formula & system & method & remark & result \\
\hline
a regular Si-Si bond near the interface of SiO2 on Si0.5Ge0.5(001) strained to Si & 1.6 Å into the Si0.5Ge0.5 from interface 1, total charge +1, reaction: Si-H-Si → Si-Si + H on a nearby anion & HSE06 + transition-state theory with a kT/h prefactor & one path at one site in one model; not checked against measurements & log10 k$_f$ (k$_f$ in s⁻¹, ZPE-corrected) at 125 °C -4.8; log10 k$_f$ (k$_f$ in s⁻¹, ZPE-corrected) at 400 °C 2.7 \\
SiO$_2$/Si$_{0.75}$Ge$_{0.25}$(001) interface with the Si$_{0.75}$Ge$_{0.25}$ strained to Si & Si dangling bond (backed by two Si and one Ge, a centre of the Pb family) near the interface, 0.9 Å into the Si0.75Ge0.25 from interface 1, total charge 0, reaction: Si• + HF → Si-F + H & r2SCAN + transition-state theory with a kT/h prefactor & one path at one site in one model; the released atom ends up bonded, not free; not checked against measurements & log10 k$_f$ (k$_f$ in s⁻¹, ZPE-corrected) at 125 °C -3.0; log10 k$_f$ (k$_f$ in s⁻¹, ZPE-corrected) at 400 °C 3.7 \\
•Si≡C_3 centre near the polar-face 4H-SiC/SiO$_2$ interface & 0.8 Å into the 4H-SiC from interface 1, the Si face, (0001), of 4H-SiC against SiO2, total charge 0, reaction: Si• + HF → Si-F + H & LC-ωPBE + transition-state theory with a kT/h prefactor & one path at one site in one model; the released atom ends up bonded, not free; more than one step, with one saddle converged; not checked against measurements & log10 k$_f$ (k$_f$ in s⁻¹, ZPE-corrected) at 125 °C -2.3; log10 k$_f$ (k$_f$ in s⁻¹, ZPE-corrected) at 400 °C 4.1; base-10 logarithm of the reverse rate constant (s⁻¹) including zero-point energy at 125 °C -27.4; base-10 logarithm of the reverse rate constant (s⁻¹) including zero-point energy at 400 °C -10.7 \\
defect-free In-O bonding site near the interface of an a-SiO$_2$ film on a-InGaZnO$_4$ (model 2) & 0.2 Å into the amorphous SiO2 from interface 2, total charge 0, reaction: In-O + H2 → In-H + H-O & r2SCAN+rVV10 + transition-state theory with a kT/h prefactor & one path at one site in one model; may include a change elsewhere in the stack; not checked against measurements & log10 k$_f$ (k$_f$ in s⁻¹, ZPE-corrected) at 125 °C -5.2; log10 k$_f$ (k$_f$ in s⁻¹, ZPE-corrected) at 400 °C 2.5 \\
O vacancy near the interface of amorphous Al$_2$O$_3$ on bixbyite In$_2$O$_3$(001) & 2.4 Å into the bixbyite In2O3 from interface 1, total charge 0, reaction: the O vacancy + H2 → 2 H on its cations & HISS + transition-state theory with a kT/h prefactor & one path at one site in one model; not checked against measurements & log10 k$_f$ (k$_f$ in s⁻¹, ZPE-corrected) at 125 °C 10.0; log10 k$_f$ (k$_f$ in s⁻¹, ZPE-corrected) at 400 °C 11.4 \\
missing O atom near the interface of amorphous HfO$_2$ with amorphous In$_3$GaZn$_2$O$_8$ & 0.0 Å into the amorphous HfO2 from interface 2, total charge +2, reaction: H in the O vacancy + H on a nearby anion → the vacancy + H2 & HSE06 + transition-state theory with a kT/h prefactor & one path at one site in one model; the reactants have a lower arrangement; not checked against measurements & log10 k$_f$ (k$_f$ in s⁻¹, ZPE-corrected) at 125 °C 9.7; log10 k$_f$ (k$_f$ in s⁻¹, ZPE-corrected) at 400 °C 11.2 \\
missing O atom near the interface of amorphous HfO$_2$ with amorphous InGaZnO$_4$ & 1.5 Å into the amorphous HfO2 from interface 2, total charge 0, reaction: the O vacancy + H2 → 2 H on its cations & r2SCAN+rVV10 + transition-state theory with a kT/h prefactor & one path at one site in one model; the reactants have a lower arrangement; not checked against measurements & log10 k$_f$ (k$_f$ in s⁻¹, ZPE-corrected) at 125 °C 8.3; log10 k$_f$ (k$_f$ in s⁻¹, ZPE-corrected) at 400 °C 10.4 \\
missing O atom near the interface of amorphous Al$_2$O$_3$ with amorphous InGa$_3$Zn$_2$O$_8$ & 0.7 Å into the amorphous Al2O3 from interface 1, total charge +1, reaction: H in the O vacancy → the vacancy + H on a nearby anion & HISS + transition-state theory with a kT/h prefactor & one path at one site in one model; not checked against measurements & log10 k$_f$ (k$_f$ in s⁻¹, ZPE-corrected) at 125 °C -23.3; log10 k$_f$ (k$_f$ in s⁻¹, ZPE-corrected) at 400 °C -8.3; base-10 logarithm of the reverse rate constant (s⁻¹) including zero-point energy at 125 °C 10.8; base-10 logarithm of the reverse rate constant (s⁻¹) including zero-point energy at 400 °C 11.9 \\
Al$_2$O$_3$/GaN(0001) interface with a nearby oxygen vacancy & 0.8 Å into the amorphous Al2O3 from interface 1, the Ga face, (0001), of GaN against Al2O3, total charge 0, reaction: the O vacancy + H2 → 2 H on its cations & RPBE + transition-state theory with a kT/h prefactor & one path at one site in one model; not checked against measurements & log10 k$_f$ (k$_f$ in s⁻¹, ZPE-corrected) at 125 °C -2.3; log10 k$_f$ (k$_f$ in s⁻¹, ZPE-corrected) at 400 °C 4.2; base-10 logarithm of the reverse rate constant (s⁻¹) including zero-point energy at 125 °C -10.9; base-10 logarithm of the reverse rate constant (s⁻¹) including zero-point energy at 400 °C -0.9 \\
an O vacancy near the interface of HfO2/SiO2 on Si(110) & 1.9 Å into the amorphous SiO2 from interface 1, the upper (110) face of Si against SiO2, total charge 0, reaction: Si-Si + H2 → Si-H + H-Si & HISS + transition-state theory with a kT/h prefactor & one path at one site in one model; not checked against measurements & log10 k$_f$ (k$_f$ in s⁻¹, ZPE-corrected) at 125 °C -9.9; log10 k$_f$ (k$_f$ in s⁻¹, ZPE-corrected) at 400 °C -0.3; base-10 logarithm of the reverse rate constant (s⁻¹) including zero-point energy at 125 °C -16.0; base-10 logarithm of the reverse rate constant (s⁻¹) including zero-point energy at 400 °C -4.0 \\
missing O atom near the interface of amorphous HfO$_2$ with amorphous InGaZn$_4$O$_7$ & 0.2 Å into the amorphous HfO2 from interface 1, total charge +1, reaction: H in the O vacancy → the vacancy + H on a nearby anion & r2SCAN + transition-state theory with a kT/h prefactor & one path at one site in one model; a lower spin state wasn't relaxed; not checked against measurements & log10 k$_f$ (k$_f$ in s⁻¹, ZPE-corrected) at 125 °C -12.3; log10 k$_f$ (k$_f$ in s⁻¹, ZPE-corrected) at 400 °C -1.7 \\
regular Si–Si bond near the Si(001)/SiO$_2$ interface & 0.2 Å into the amorphous SiO2 from interface 2, total charge 0, reaction: Si-Si + H2O → Si-OH + H-Si & r2SCAN + transition-state theory with a kT/h prefactor & one path at one site in one model; the bonds that change differ from those named; an end point may not be fully relaxed; not checked against measurements & log10 k$_f$ (k$_f$ in s⁻¹, ZPE-corrected) at 125 °C -13.3; log10 k$_f$ (k$_f$ in s⁻¹, ZPE-corrected) at 400 °C -2.4; base-10 logarithm of the reverse rate constant (s⁻¹) including zero-point energy at 125 °C -9.6; base-10 logarithm of the reverse rate constant (s⁻¹) including zero-point energy at 400 °C -0.2 \\
an O vacancy near the interface of HfO2 on Si(001) & 0.3 Å into the amorphous HfO2 from interface 1, the upper (001) face of Si against HfO2, total charge +1, reaction: H in the O vacancy → the vacancy + H on a nearby anion & HSE06 + transition-state theory with a kT/h prefactor & one path at one site in one model; not checked against measurements & log10 k$_f$ (k$_f$ in s⁻¹, ZPE-corrected) at 125 °C -12.1; log10 k$_f$ (k$_f$ in s⁻¹, ZPE-corrected) at 400 °C -1.6; base-10 logarithm of the reverse rate constant (s⁻¹) including zero-point energy at 125 °C -12.7; base-10 logarithm of the reverse rate constant (s⁻¹) including zero-point energy at 400 °C -2.0 \\
missing O atom near the interface of amorphous HfO$_2$ with amorphous Al$_2$O$_3$ & 0.1 Å into the amorphous Al2O3 from interface 1, total charge +2, reaction: H in the O vacancy + H on a nearby anion → the vacancy + H2 & r2SCAN + transition-state theory with a kT/h prefactor & one path at one site in one model; more than one step, with one saddle converged; not checked against measurements & log10 k$_f$ (k$_f$ in s⁻¹, ZPE-corrected) at 125 °C 4.4; log10 k$_f$ (k$_f$ in s⁻¹, ZPE-corrected) at 400 °C 8.1; base-10 logarithm of the reverse rate constant (s⁻¹) including zero-point energy at 125 °C -1.7; base-10 logarithm of the reverse rate constant (s⁻¹) including zero-point energy at 400 °C 4.5 \\
trivalent silicon defect (neighbors: 2 Ge + 1 Si) near the interface of Si-lattice-matched strained Si$_{0.75}$Ge$_{0.25}$(001) with a HfO$_2$-on-SiO$_2$ dielectric & 0.6 Å into the Si0.75Ge0.25 from interface 4, the lower (001) face of Si0.75Ge0.25 against SiO2, total charge 0, reaction: Si-H + H′2 → Si-H′ + HH′ & HISS + transition-state theory with a kT/h prefactor & one path at one site in one model; more than one step, with one saddle converged; the same calculation in HSE06 missed its lab check & log10 k$_f$ (k$_f$ in s⁻¹, ZPE-corrected) at 125 °C -25.7; log10 k$_f$ (k$_f$ in s⁻¹, ZPE-corrected) at 400 °C -9.7; base-10 logarithm of the reverse rate constant (s⁻¹) including zero-point energy at 125 °C -25.7; base-10 logarithm of the reverse rate constant (s⁻¹) including zero-point energy at 400 °C -9.7 \\
an N dangling bond (backed by two Si) near the interface of Si3N4 on Si(001) & 1.6 Å into the amorphous Si3N4 from interface 2, total charge +1, reaction: N-H → bare N + H in a nearby bond & HSE06 + transition-state theory with a kT/h prefactor & one path at one site in one model; a carrier stays in the bands, so the reacting atoms have another charge; not checked against measurements & log10 k$_f$ (k$_f$ in s⁻¹, ZPE-corrected) at 125 °C -26.3; log10 k$_f$ (k$_f$ in s⁻¹, ZPE-corrected) at 400 °C -10.0 \\
O vacancy near the Al$_2$O$_3$/cation-terminated In$_{0.5}$Ga$_{0.5}$As(001) interface & 0.1 Å into the In0.5Ga0.5As from interface 1, the upper cation-terminated (001) face of In0.5Ga0.5As against Al2O3, total charge +2, reaction: H in the O vacancy + H on a nearby anion → the vacancy + H2 & HISS + transition-state theory with a kT/h prefactor & one path at one site in one model; not checked against measurements & log10 k$_f$ (k$_f$ in s⁻¹, ZPE-corrected) at 125 °C -7.1; log10 k$_f$ (k$_f$ in s⁻¹, ZPE-corrected) at 400 °C 1.3 \\
an O vacancy near the interface of amorphous Al2O3 on β-Ga2O3(-201) & 1.1 Å into the amorphous Al2O3 from interface 1, total charge +1, reaction: H in the O vacancy → the vacancy + H on a nearby anion & HISS + transition-state theory with a kT/h prefactor & one path at one site in one model; not checked against measurements & log10 k$_f$ (k$_f$ in s⁻¹, ZPE-corrected) at 125 °C -16.4; log10 k$_f$ (k$_f$ in s⁻¹, ZPE-corrected) at 400 °C -4.2 \\
threefold-coordinated Si atom with one dangling bond and three Si neighbours, near the interface between Al$_2$O$_3$ and Si(001) & 0.9 Å into the Si from interface 1, the upper (001) face of Si against Al2O3, total charge 0, reaction: Si• + H2 → Si-H + H & r2SCAN+rVV10 + transition-state theory with a kT/h prefactor & one path at one site in one model; the bonds that change differ from those named; the released atom ends up bonded, not free; the same calculation in HSE06 missed its lab check & log10 k$_f$ (k$_f$ in s⁻¹, ZPE-corrected) at 125 °C 2.3; log10 k$_f$ (k$_f$ in s⁻¹, ZPE-corrected) at 400 °C 6.9; base-10 logarithm of the reverse rate constant (s⁻¹) including zero-point energy at 125 °C -4.4; base-10 logarithm of the reverse rate constant (s⁻¹) including zero-point energy at 400 °C 2.9 \\
an O vacancy near the interface of amorphous Al2O3 on amorphous InGaZnO4 & 2.0 Å into the amorphous Al2O3 from interface 1, total charge +1, reaction: H in the O vacancy → the vacancy + H on a nearby anion & r2SCAN + transition-state theory with a kT/h prefactor & one path at one site in one model; not checked against measurements & log10 k$_f$ (k$_f$ in s⁻¹, ZPE-corrected) at 125 °C -15.0; log10 k$_f$ (k$_f$ in s⁻¹, ZPE-corrected) at 400 °C -3.3 \\
near-interface trivalent silicon (two N back bonds, one O back bond), Si$_4$O$_5$N$_2$ on Si(001) & 4.1 Å into the amorphous Si4O5N2 from interface 1, total charge 0, reaction: Si-H + H′2 → Si-H′ + HH′ & r2SCAN+rVV10 + transition-state theory with a kT/h prefactor & one path at one site in one model; not checked against measurements & log10 k$_f$ (k$_f$ in s⁻¹, ZPE-corrected) at 125 °C -11.7; log10 k$_f$ (k$_f$ in s⁻¹, ZPE-corrected) at 400 °C -1.4; base-10 logarithm of the reverse rate constant (s⁻¹) including zero-point energy at 125 °C -25.7; base-10 logarithm of the reverse rate constant (s⁻¹) including zero-point energy at 400 °C -9.7 \\
a regular Al-O bond near the interface of Al2O3 on Al0.25Ga0.75N(0001) & 1.6 Å into the amorphous Al2O3 from interface 1, the Ga face, (0001), of Al0.25Ga0.75N against Al2O3, total charge 0, reaction: among the atoms of Al-O + HF, a step that breaks O-Al, Al-F, O-H and Al-F and forms O-H, O-Al, Al-F and Al-F & RPBE + transition-state theory with a kT/h prefactor & one path at one site in one model; a more direct path may be much lower; not checked against measurements & log10 k$_f$ (k$_f$ in s⁻¹, ZPE-corrected) at 125 °C -17.4; log10 k$_f$ (k$_f$ in s⁻¹, ZPE-corrected) at 400 °C -4.8; base-10 logarithm of the reverse rate constant (s⁻¹) including zero-point energy at 125 °C 11.0; base-10 logarithm of the reverse rate constant (s⁻¹) including zero-point energy at 400 °C 12.0 \\
Ge_2O≡Ge dangling bond near the Ge(001)/GeO$_2$ interface & 0.9 Å into the Ge from interface 1, total charge 0, reaction: Ge-H → bare Ge + H on a nearby anion & RPBE + transition-state theory with a kT/h prefactor & one path at one site in one model; not checked against measurements & log10 k$_f$ (k$_f$ in s⁻¹, ZPE-corrected) at 125 °C 5.8; log10 k$_f$ (k$_f$ in s⁻¹, ZPE-corrected) at 400 °C 9.0 \\
an N dangling bond (backed by three Ga) near the interface of SiO2 on GaN(1-100) & 0.7 Å into the GaN from interface 2, total charge 0, reaction: N• + H2 → N-H + H & HSE06 + transition-state theory with a kT/h prefactor & one path at one site in one model; not checked against measurements & log10 k$_f$ (k$_f$ in s⁻¹, ZPE-corrected) at 125 °C 10.4; log10 k$_f$ (k$_f$ in s⁻¹, ZPE-corrected) at 400 °C 11.6; base-10 logarithm of the reverse rate constant (s⁻¹) including zero-point energy at 125 °C 4.9; base-10 logarithm of the reverse rate constant (s⁻¹) including zero-point energy at 400 °C 8.4 \\